AlIn (space group P4/mmm) by LDA → volume 21 Å³/atom